## SiGe in P2₁, #4
GFN1-xTB (tight binding) results
bulk modulus B: 60 GPa